Simulation summary

a (10-10)-oriented Sr7Nb2O12 surface [R-3] was studied in r2SCAN, where its surface energy equals 1.1 J/m². Within r2SCAN+rVV10, GdSb17As6TeS35 [P1] (remark: the magnetic order is undecided) is found to have a largest atomic moment of 6.97 μB, a magnetisation of 0.06 T and a lead of parallel spins over the best other order of 0.0 meV per magnetic atom.